Formula, Symmetry, System, Functional, Remark, Result
BKNa2O3, #59, Ba_K center, r²SCAN with HSE06 band edges, -, (+1/0) charge transition level above the VBM 4.51 eV; (+1/0) charge transition level below the CBM 0.17 eV
ZnxMn1−xSe (x = 0.25), #216, substitutionally disordered alloy, r2SCAN, -, E_form -0.9 eV/atom
Ba4O10Zr3, #139, "La_Ba center, 4e (0, 0, 0.3)", HSE06, further charges may be stable, (+1/0) charge transition level above the VBM 4.69 eV; (+1/0) charge transition level below the CBM 0.00 eV
YSc5N6, C2/m, "Zr on Sc's site, site 4h at 0 0.17 0.5, in the growth that favours it most", r²SCAN with HSE06 band edges, "further charges may be stable; Its formation energy is below zero at every Fermi level, so either the crystal takes up this defect in bulk, or a competing phase that would limit it isn't listed", defect formation energy E^f for a mid-gap Fermi level -0.90 eV